{"compound": "AgCu9", "space_group": "Pmmm", "system": "(110) surface, 6.3 Å film", "method": "MACE-MPA-0 (machine-learned potential)", "specific surface energy [J/m^2]": 1.10}